Simulation summary

clean ruthenium (0001) surface, reaction Hf(NMe2)4 → C8H23HfN4* + H* (by C-H scission; Hf(NMe2)4 = tetrakis(dimethylamido)hafnium) at a full inhibitor layer of methanesulfonic acid (bound by MeSO3H → CH3SO3* + ½ H2; 5.7 per nm²), 10 Pa gas pressure, 1.57 nm² cell
functional: transition-state theory on r²SCAN+rVV10
remark: not checked against measurements; an inhibitor lifts off the surface, over an unknown barrier; includes a rearrangement of the surface; the inhibitors move aside, over an unknown barrier; with estimated vibrations
Arrhenius activation energy E<sub>a</sub> with the adsorbed state as initial state, T = 250 °C: 0.71 eV
log10 of the prefactor of the reaction from the adsorbed state in s⁻¹ at 250 °C: 8.6
log10 of the rate constant from the adsorbed state in s⁻¹ at 250 °C: 1.8
log10 of the reaction probability at 250 °C: -11.6

(32-51) twin boundary in WC-type WC
functional: r²SCAN
remark: not checked against measurements; a lower structure may exist
E<sub>GB</sub>: 4.222 J/m^2
ΔV/A: 0.40 Å

TiO<sub>2</sub>/SnO<sub>2</sub> superlattice (rutile phase, (100) stacking), 1 and 1 cation planes in turn, stress-free, space group Cmm2
functional: r²SCAN+rVV10
remark: not checked against measurements
calculated electronic band gap: 2.36 eV

amorphous In-Ga-Zn oxide (In:Ga:Zn = 5:1:3), Zn atom (bonded to 4 O; 3.35 Å from the defect) at interstitial H (charge -1; as a hydroxyl; nearest metals Ga at 2.4 Å, In at 2.4 Å, In at 2.7 Å, Ga at 2.9 Å and In at 2.9 Å)
functional: r²SCAN
remark: such values missed their lab check; a learned potential made the glass; the structure isn't a minimum in HSE06; metals trap two of the electrons, and in HSE06 such forms are almost never as stable as charge +1; includes a lasting rearrangement of the glass
⁶⁷Zn quadrupole coupling constant (C_Q): 12.7 MHz
EFG tensor asymmetry: 0.76